{"compound": "β-quartz silica", "system": "(0001) biaxial strain, ε = -0.8%", "method": "r2SCAN meta-GGA", "energy relative to the unstrained cell [meV/atom]": 0.839, "mean in-plane stress, positive in tension [GPa]": -1.222}
{"compound": "Sn3Ge3N8", "space_group": "Pm, No. 6", "system": "(001) biaxial strain, ε = +1%", "method": "DFT (PBEsol)", "energy relative to the unstrained cell [meV/atom]": 1.549, "mean in-plane stress, positive in tension [GPa]": 1.882}
{"compound": "LaMnZn2", "space_group": "P4/mmm, No. 123", "system": "under uniaxial strain of -3% in the [100] direction", "method": "CHGNet 0.3.0 (machine-learned potential)", "energy relative to the unstrained cell [meV/atom]": 1.602, "uniaxial stress, positive in tension [GPa]": -0.838}
{"compound": "SnGeO4", "space_group": "Cmmm, No. 65", "system": "shear strain of +0.75% between the [100] and [001] directions", "method": "DFT (PBEsol)", "energy relative to the unstrained cell [meV/atom]": 0.279, "shear stress [GPa]": 1.096}
{"compound": "Si4GeC3", "space_group": "P-43m", "system": "+2% uniaxial strain along [111]", "method": "DFT (PBE)", "energy relative to the unstrained cell [meV/atom]": 4.785, "uniaxial stress, positive in tension [GPa]": 6.054}
{"compound": "Ti2W5", "space_group": "Fmmm, No. 69", "system": "under uniaxial strain of +2% in the [100] direction", "method": "EAM (force field)", "energy relative to the unstrained cell [meV/atom]": 5.636, "uniaxial stress, positive in tension [GPa]": 5.468}
{"compound": "Zn7Se2Te5", "space_group": "R3m", "system": "-2.4% biaxial strain in the (0001) plane", "method": "Stillinger-Weber (force field)", "energy relative to the unstrained cell [meV/atom]": 14.17, "mean in-plane stress, positive in tension [GPa]": -3.907}
{"compound": "Zn2SSe", "space_group": "P3m1, No. 156", "system": "(0001) biaxial strain, ε = +2%", "method": "MACE-MPA-0 (machine-learned potential)", "energy relative to the unstrained cell [meV/atom]": 6.824, "mean in-plane stress, positive in tension [GPa]": 2.409}
{"compound": "NiFe", "space_group": "P-6m2, No. 187", "system": "shear strain of +4.5% between the [1-100] and [0001] directions", "method": "PET-OMat-S (machine-learned potential)", "energy relative to the unstrained cell [meV/atom]": 4.609, "shear stress [GPa]": 2.856}
{"compound": "GeSi2N4", "space_group": "P2_1/m, No. 11", "system": "under uniaxial strain of +1.6% in the [010] direction", "method": "PET-OMat-S+D3(BJ) (machine-learned potential)", "energy relative to the unstrained cell [meV/atom]": 3.738, "uniaxial stress, positive in tension [GPa]": 6.728}
{"compound": "WSSe", "space_group": "P-3m1, No. 164", "system": "under biaxial strain of +2% in the (0001) plane, other dimensions fixed", "method": "PET-MAD-S 1.6+D3(BJ) (machine-learned potential)", "energy relative to the unstrained cell [meV/atom]": 13.22, "mean in-plane stress, positive in tension [GPa]": 5.325}
{"compound": "klockmannite CuSe", "space_group": "P63/mmc", "system": "-1.5% biaxial strain in the (0001) plane", "method": "MACE-MPA-0 (machine-learned potential)", "energy relative to the unstrained cell [meV/atom]": 4.787, "mean in-plane stress, positive in tension [GPa]": -2.550}
{"compound": "ZrTi3Si2Ge2", "space_group": "Pm, No. 6", "system": "(001) biaxial strain, ε = -0.5%", "method": "PET-OMat-S (machine-learned potential)", "energy relative to the unstrained cell [meV/atom]": 0.603, "mean in-plane stress, positive in tension [GPa]": -1.172}
{"compound": "HfMoN2", "space_group": "P-6m2, No. 187", "system": "(11-20) biaxial strain, ε = +1%", "method": "CHGNet 0.3.0 (machine-learned potential)", "energy relative to the unstrained cell [meV/atom]": 0.813, "mean in-plane stress, positive in tension [GPa]": 1.092}
{"compound": "InGaTe2", "space_group": "I222, No. 23", "system": "under uniaxial strain of +1% in the [100] direction", "method": "DFT (PBE)", "energy relative to the unstrained cell [meV/atom]": 0.406, "uniaxial stress, positive in tension [GPa]": 0.486}
{"compound": "CsAg3O2", "space_group": "P-3m1, No. 164", "system": "(0001) biaxial strain, ε = +1.6%", "method": "DFT (PBEsol)", "energy relative to the unstrained cell [meV/atom]": 1.650, "mean in-plane stress, positive in tension [GPa]": 0.721}
{"compound": "Sr2HfTiO6", "space_group": "Pmm2, No. 25", "system": "under uniaxial strain of +1% in the [010] direction", "method": "SevenNet-l3i5+D3(BJ) (machine-learned potential)", "energy relative to the unstrained cell [meV/atom]": 1.058, "uniaxial stress, positive in tension [GPa]": 2.571}
{"compound": "Mo4SSe7", "space_group": "P3m1, No. 156", "system": "under biaxial strain of +2% in the (0001) plane, other dimensions fixed", "method": "PET-MAD-S 1.6+D3(BJ) (machine-learned potential)", "energy relative to the unstrained cell [meV/atom]": 9.460, "mean in-plane stress, positive in tension [GPa]": 3.578}
{"compound": "La2ScAlO6", "space_group": "R-3", "system": "+1.6% biaxial strain in the (0001) plane", "method": "SevenNet-l3i5+D3(BJ) (machine-learned potential)", "energy relative to the unstrained cell [meV/atom]": 6.929, "mean in-plane stress, positive in tension [GPa]": 5.662}
{"compound": "GeSc2SeTe3", "space_group": "Imm2, No. 44", "system": "(100) biaxial strain, ε = +3%", "method": "MACE-MPA-0 (machine-learned potential)", "energy relative to the unstrained cell [meV/atom]": 12.52, "mean in-plane stress, positive in tension [GPa]": 2.167}
{"compound": "GeBi2Te4", "system": "sheet, +1% uniaxial strain in its plane, at right angles to a shortest lattice vector", "method": "DFT (PBE)", "energy relative to the unstrained cell [meV/atom]": 0.458, "uniaxial stress, positive in tension [N/m]": 0.708}
{"compound": "Zn7S4Se3", "space_group": "R3m, No. 160", "system": "(0001) biaxial strain, ε = +1.5%", "method": "Stillinger-Weber (force field)", "energy relative to the unstrained cell [meV/atom]": 3.914, "mean in-plane stress, positive in tension [GPa]": 1.967}
{"compound": "Li8PbO6", "space_group": "R-3", "system": "-2% biaxial strain in the (11-20) plane", "method": "MACE-MPA-0 (machine-learned potential)", "energy relative to the unstrained cell [meV/atom]": 3.844, "mean in-plane stress, positive in tension [GPa]": -3.301}
{"compound": "Zr2CN", "space_group": "P4/mmm, No. 123", "system": "under uniaxial strain of +1.5% in the [001] direction", "method": "MACE-MPA-0 (machine-learned potential)", "energy relative to the unstrained cell [meV/atom]": 4.019, "uniaxial stress, positive in tension [GPa]": 6.695}
{"compound": "IrCo7", "space_group": "P-6m2, No. 187", "system": "(0001) biaxial strain, ε = +3%", "method": "PET-OMat-S (machine-learned potential)", "energy relative to the unstrained cell [meV/atom]": 24.44, "mean in-plane stress, positive in tension [GPa]": 10.59}
{"compound": "TiSn3S4Se4", "space_group": "Cm, No. 8", "system": "under uniaxial strain of +1.5% in the [100] direction", "method": "r2SCAN meta-GGA", "energy relative to the unstrained cell [meV/atom]": 1.122, "uniaxial stress, positive in tension [GPa]": 1.015}
{"compound": "WMoS3Se", "space_group": "P3m1", "system": "+3% biaxial strain in the (0001) plane", "method": "MACE-MPA-0+D3(BJ) (machine-learned potential)", "energy relative to the unstrained cell [meV/atom]": 27.88, "mean in-plane stress, positive in tension [GPa]": 7.608}
{"compound": "hexagonal diamond silicon", "space_group": "P6_3/mmc, No. 194", "system": "under uniaxial strain of +1% in the [1-100] direction", "method": "PET-OMat-S (machine-learned potential)", "energy relative to the unstrained cell [meV/atom]": 1.094, "uniaxial stress, positive in tension [GPa]": 1.678}
{"compound": "Cd2Zn2S3Se", "space_group": "P3m1", "system": "-3% biaxial strain in the (0001) plane", "method": "Stillinger-Weber (force field)", "energy relative to the unstrained cell [meV/atom]": 18.85, "mean in-plane stress, positive in tension [GPa]": -4.412}
{"compound": "Nb5MoN6", "space_group": "P-6m2, No. 187", "system": "(0001) biaxial strain, ε = +0.8%", "method": "MACE-MPA-0 (machine-learned potential)", "energy relative to the unstrained cell [meV/atom]": 3.240, "mean in-plane stress, positive in tension [GPa]": 5.962}
{"compound": "GeSiO4", "space_group": "Cmmm, No. 65", "system": "under uniaxial strain of +1.2% in the [001] direction", "method": "PET-OMAD-S+D3(BJ) (machine-learned potential)", "energy relative to the unstrained cell [meV/atom]": 1.872, "uniaxial stress, positive in tension [GPa]": 5.763}
{"compound": "MgZnO2", "space_group": "R3m", "system": "-1.2% biaxial strain in the (0001) plane", "method": "PET-OMat-S (machine-learned potential)", "energy relative to the unstrained cell [meV/atom]": 2.625, "mean in-plane stress, positive in tension [GPa]": -2.921}